Calculated properties

With TM, we obtain for neutral lanthanum on the zirconium site in tetragonal ZrLaAs in #129 (pure-element reservoirs, 24-atom supercell) (remark: doubtful: it includes the strain energy of another functional's geometry) a ΔE_f of 0.86 eV.
Calculations on a neutral vacancy on the copper sublattice (next to 8 Pt and 4 Ru) in tetragonal AlCu2Pt4Ru in #123 (pure-element reservoirs, 32-atom supercell) with r2SCAN yield a ΔE_f of 1.41 eV.
With PBEsol, we obtain for a neutral As vacancy (site 3 of 3) in In4Ga2As3Sb3 in Pm (24-atom cell, from the pure elements) a ΔE_f of 2.19 eV.
Calculations on a neutral silver self-interstitial in cubic AgScCs2F6 in #225 (pure-element reservoirs, 40-atom supercell) with LDA (remark: doubtful: it includes the strain energy of another functional's geometry) yield a ΔE_f of 3.76 eV.
With r2SCAN, we obtain for a neutral Pt vacancy in CaPt2O4 in P42/mmc (28-atom cell, from the pure elements) a ΔE_f of 3.94 eV.
With rVV10, we obtain for a neutral vacancy on the tungsten sublattice (site 2 of 3) in trigonal VW3S5Se3 in #156 (pure-element reservoirs, 36-atom supercell) a ΔE_f of 4.94 eV.
Calculations on a neutral La interstitial in CaLa2Zn in P4/mmm (32-atom cell, from the pure elements) with AM05 (remark: doubtful: it includes the strain energy of another functional's geometry) yield a ΔE_f of 1.33 eV.
With optB88-vdW, we obtain for a neutral Na vacancy (site 1 of 4) in Na4FeO3 in Cc (32-atom cell, from the pure elements) (remark: doubtful: it includes the strain energy of another functional's geometry) a ΔE_f of 1.63 eV.